{"compound": "HfMnO4", "space_group": "P2/c", "system": "(010) surface, 15.4 Å film", "method": "HISS", "remark": "not the ground state", "electron affinity [eV]": 6.0}
{"compound": "orthorhombic NbVMo₃", "space_group": "Cmcm", "method": "PBEsol", "bulk modulus B [GPa]": 244}